Calculated properties

DD-PBE0 on HSE06 geometries gives Fe_Si in 4H-silicon carbide (4H polytype, charge -2, spin 2, on the hexagonal site of Si, about Cs symmetry, nucleus: Si with 4 C at 1.82 to 1.91 Å, 3.07 Å from the atom with the most spin, mean of 2 alike, the higher in isotropic coupling's size of 2 such) (remark: sensitive to the k-mesh; the isotropic part lacks core polarization) a ²⁹Si Fermi contact term of -4.59 MHz and an anisotropic ²⁹Si hyperfine constant b (A∥ = a + 2b) of -0.56 MHz. PBEsol on HSE06 geometries predicts that Y_i in Si (silicon) (charge +1, spin 1, about C3v symmetry, nucleus: Si with 4 Si at 2.35 to 2.36 Å, 5.97 Å from the atom with the most spin, mean of 6 alike) (remark: the ground state is unsure; the isotropic part lacks core polarization) has a ²⁹Si Fermi contact term of -7.35 MHz and an anisotropic ²⁹Si hyperfine constant b (A∥ = a + 2b) of -0.36 MHz. DD-PBE0 on HSE06 geometries predicts that Y_Si in low quartz (silica) (charge +1, spin 1, about C1 symmetry, nucleus: Si with 4 O at 1.60 to 1.66 Å, 1.66 Å from the atom with the most spin) (remark: a lower, rearranged state exists; the isotropic part lacks core polarization) has a ²⁹Si Fermi contact term of 19.7 MHz and an anisotropic ²⁹Si hyperfine constant b (A∥ = a + 2b) of 0.57 MHz.